Formula & Space group & Case & Theory & Result \\
\hline
NiPt & P3m1 & - & DFT-PBEsol & cell volume per atom 13.0 A^3/atom \\
Al3AuNi4 & P4/mmm & Pb at the Al position (site 1 of 3), 1-in-12 replacement & DFT-HSE06 & energy of substitution 2.99 eV \\